First-principles data

In2MnZr2Se6 (C2/m), (110)-oriented surface, d_slab = 10.9 Å by HLE16 => electron affinity 5.4 eV
Sr2AlGeP (P21/m) by PET-OMAD-S (machine-learned potential) (remark: without LO-TO splitting) => highest zone-center phonon 462 cm⁻¹
Pd3Ge4 (R-3m) by vdW-DF3-opt1 => density of states within about 0.2 eV of the Fermi level 0.393 states/eV per atom
Tl2WCl4Br2 (C2/m) by PBEsol => shortest distance between two atoms 2.345 Å
K2CdO2 (Pbcn), (010)-oriented surface, d_slab = 12.3 Å by HSE06 => mean distance to the nearest neighbour 2.334 Å, distance between the film's outermost nuclei 10.34 Å, shortest distance between two atoms 2.129 Å
GeSbTe3 (R3m), sheet, 2 layers by r²SCAN-L (remark: doubtful) => work function 4.9 eV
La3Pt4Ge2 (C2/m), neutral Ge interstitial, 27-atom cell, from the pure elements by BEEF-vdW (remark: doubtful: it includes the strain energy of another functional's geometry) => formation energy 0.6 eV
wurtzite-stannite copper zinc tin sulfide by r²SCAN+rVV10 => calculated widest gap near the Fermi level 0.638 eV, calculated gap between filled and empty levels 0.401 eV